Calculated properties

Na8CsB21O36 (I-4), substitutional Mg on the Na site (MgNa), site 8g at 0.1 0.39 0.95 by r2SCAN with HSE06 band edges (remark: further charges may be stable) -> number of unpaired spins in charge state +1 0.00, number of unpaired spins in charge state 0 1
TaZnO3F (P-1), substitutional Al on the Zn site (AlZn) by r2SCAN with HSE06 band edges (remark: further charges may be stable) -> number of unpaired spins in charge state +1 0.00, number of unpaired spins in charge state 0 1